DFT results

Calculations on the Mg-Ni-Sn compound Mg2Ni3Sn3 [P63/mcm] with r2SCAN yield a calculated band gap with SOC of 0.00 eV.

With HSE06, we obtain for the Sr-Rh-Bi compound Sr3Rh2Bi4 [C2/m] a calculated band gap with SOC of 0.00 eV.